Calculated properties

Ag2HgSiSe2S2 (space group C2)
functional: DFT-r2SCAN
net spin moment: 0.00 μB per atom

holmium iron boride HoFeB4 (space group Pbam)
functional: DFT-r2SCAN
formation enthalpy: -0.61 eV/atom

SrZn2As2 (space group P-3m1)
functional: DFT-r2SCAN
calculated band gap E_g: 0.72 eV

niobium copper silicide Nb5Cu4Si4 (space group I4/m), (231) face
functional: DFT-r2SCAN
specific surface energy: 2.23 J m⁻²

Y12Ni6Pb intermetallic (space group Im-3), (301) face, non-spin-polarized
functional: DFT-PBEsol
specific surface energy: 1.33 J m⁻²

Ni5GeO4(BO3)2 (space group Pnma), double counting: following, bands: r2scan, kelvin: 600
functional: r2SCAN+DMFT at 600 K, paramagnetic
DMFT band gap in the paramagnetic phase: 4.7 eV
maximum persistent local moment μ_loc (one Cartesian component, paramagnetic DMFT): 1.89 Bohr magnetons
largest single-axis instantaneous local moment from dynamical mean-field theory: 1.92 Bohr magnetons

Cu2ZnSiS4 (space group Pmn2_1), (010) face
functional: r2SCAN+rVV10
specific surface energy: 0.44 J m⁻²

Mg2Cd3TeS4 (space group I-4m2)
functional: DFT-HSE06
calculated minimum direct band gap: 1.87 eV